First-principles data

At the PBEsol level, Ta2VFe3 [R-3m] (+4.5% biaxial strain in the (0001) plane, other dimensions held) shows a net moment of 0.43 μB/atom.